Computed values

one-shot HSE06 on r2SCAN+rVV10 orbitals and geometries gives a free-standing (111) film of 3 cation layers cut from polar orthorhombic (Pca21) HfO2 (polar axis c, with 4 H2O taken up on each face per 45 Å² cell) (remark: the same calculation in r2SCAN+rVV10 missed its lab check; includes the effect of the field from its faces' net charge) an energy change from the bare film (per H2O taken up, negative if favorable) of -1.006 eV.